Simulation summary

formula  space group  method  remark  E_f [eV per atom]  lab value
ordered Ge₁.₅Si₁.₅N₄  R3  BLYP  doubtful: it includes the strain energy of another functional's geometry  -0.31  -
aluminum orthoarsenate (AlAsO₄)  P3₂21  rSCAN  -  -2.23  formation enthalpy = -1431.1 kJ/mol (298.15 K)
ordered NiGe₀.₂₅Si₀.₇₅  R3  GGA-PBE  -  -0.32  -
RhSn  P6₃/mmc  AM05  -  -0.48  -
ordered Sn₀.₁Si₀.₄Ge₀.₅  Cm  GGA-PBE  -  0.05  -
Hf₄ZrNbN₆  P3m1  r²SCAN  -  -1.86  -
SnCdO₂  P2₁/m  MACE-MPA-0 (machine-learned potential)  doubtful: it includes the strain energy of another functional's geometry  -1.23  -
HfSiO4  P-3m1  MACE-MPA-0+D3(BJ) (machine-learned potential)  -  -2.99  HfSiO4 (hafnon (zircon structure), I41/amd): formation enthalpy = -2050.6 kJ/mol, or -3.5422 eV/atom (298 K, drop solution calorimetry)
In₄AlGaPAs₅  Cm  PET-MAD-S 1.6 (machine-learned potential)  -  -0.42  -
Pb₃S₂Te  P3̄m1  PET-MAD-S 1.6 (machine-learned potential)  -  -0.62  -
PdNiSi  P6̄2m  vdW-DF  doubtful: it includes the strain energy of another functional's geometry  -0.37  -
MnPd₆Ni₅  P4/mmm  PET-OMat-S (machine-learned potential)  -  -0.02  -